| Compound | Space group | Case | Method | Result |
|---|---|---|---|---|
| ZrYKO$_4$ | Pmc2$_1$, no. 26 | - | DFT-r2SCAN | E$_f$ -3.4 eV/atom |
| Be$_2$ZnS$_3$ | Imm2, no. 44 | - | r²SCAN+rVV10 | net spin moment 0.0 μ_B/atom |
| Al5Rh3O12 | R3 | interstitial Li | r²SCAN, against HSE06's band edges | depth of the donor charge transition level from the CBM 0.82 eV; energy separation between the deepest defect level and the nearest band edge 0.82 eV |
| Al$_6$Be$_8$Mg$_3$GeSiN$_{16}$ | P3m1, no. 156 | - | DFT-HSE06 | theoretical band gap 4.2 eV |
| MnLi$_2$P$_4$O$_{12}$ | Pnma, no. 62 | - | r²SCAN+U | E$_f$ -2.5 eV/atom |
| Ta$_8$CuY$_4$NaCs$_2$O$_{28}$ | C2, no. 5 | - | DFT-HSE06 | net spin moment 0.0 μ_B/atom |
| W$_2$ZrB$_3$ | Cmcm, no. 63 | (001) surface | DFT-r2SCAN | surface energy 3.0 J/m² |
| AlRu$_2$As | P2$_1$, no. 4 | (100) surface | DFT-r2SCAN | surface energy 1.6 J/m² |
| CaRhOHTe$_2$ | P3m1, no. 156 | - | r²SCAN+rVV10 | theoretical band gap 0.6 eV |
| ThCu$_2$RaS$_4$ | P2$_1$, no. 4 | - | DFT-HSE06 | theoretical minimum direct band gap 2.62 eV; theoretical electronic band gap E$_g$ with SOC included 2.61 eV |
| RuMg$_2$Cl$_6$ | C2/m, no. 12 | - | G0W0@r²SCAN (with r²SCAN's spin-orbit coupling added) | theoretical minimum direct band gap (G0W0+SOC) 4.14 eV; theoretical E$_g$,dir − E$_g$ (G0W0+SOC) 0.00 eV |
| monoclinic distrontium silicate | - | - | DFT-r2SCAN | bulk modulus B$_0$ 92 GPa |